Simulation summary

zinc silicon nitride (space group No. 187) | LDA (remark: without LO-TO splitting) | highest zone-center phonon frequency: 741 cm-1
V<sub>6</sub>GaSi (space group No. 200), -1.5% biaxial strain parallel to (001) | PBE | density of states within about 0.2 eV of the Fermi level: 1.574 states/eV per atom | largest spin moment on one atom: 0.000 μB | energy relative to the unstrained cell: 5.024 meV/atom | mean in-plane stress, positive in tension: -3.918 GPa